DFT results

Crystal; Symmetry; System; experimental value; Method; Remark; Result
TiRhCoZn; F-43m; neutral Co-on-Zn antisite, 32-atom cell, from the pure elements; -; PET-OMat-S (machine-learned potential); -; formation energy 1.34 eV
Au16CdCu11Zn4; C2/m; -; -; SOGGA11; doubtful; density of states within about 0.4 eV of the Fermi level 0.313 states/eV per atom
(11-20) BaSrNCl surface; R3m; 15.7 Å thick layer; -; r²SCAN+D4+SOC; -; calculated smallest direct gap 1.292 eV
PtPd3In4; R3; neutral Pd antisite on the In site (next to 6 In, 6 Pd and 1 Pt), supercell size: 32 atoms, reference: pure elements; -; vdW-DF; doubtful: it includes the strain energy of another functional's geometry; formation energy 0.48 eV
Ta2Fe3Ga; P63/mmc; -; -; PBEsol; -; formation energy -0.32 eV per atom
ZnGePAs; I212121; -; -; PBEsol; -; formation energy -0.16 eV per atom
silver indium selenide; R-3m; -; AgInSe2 (I-42d): band gap 1.23 eV (approximate); HSE06; -; "calculated widest gap near the Fermi level 0.214 eV; calculated gap between filled and empty levels 0.214 eV"
Tl2Cu2GeTe4; Fmm2; (110) surface, 8.3 Å film; -; HSE06; -; calculated band gap 1.49 eV
La6BiSe5; C2/m; -; -; PBEsol; -; elastic Debye temperature 243.5 K
Co3Ni3Cu; P63/m; -; -; MACE-MPA-0 (machine-learned potential); -; volume 11.1 Å³ per atom
CdZn4STe4; Cm; -; -; PET-OMAD-S (machine-learned potential); -; volume 27.3 Å³ per atom
WIr2Ga; P4/mmm; -; -; r2SCAN; -; formation energy -0.39 eV per atom
(111) EuPd3 surface; Pm-3m; 4.7 Å thick layer; -; PBEsol; -; calculated band gap 0.00 eV
Ta4WCr; P4/mmm; neutral W-on-Cr antisite, 24-atom cell; -; r2SCAN; -; density of states within about 0.4 eV of the Fermi level 0.975 states/eV per atom
(001) K5HBr4 surface; I4/mmm; 16.0 Å thick layer; -; PBEsol; -; ionization potential 4.43 eV
FePt4Ni3; I4/mmm; (100) surface, 5.7 Å film; -; r2SCAN; -; calculated band gap 0.00 eV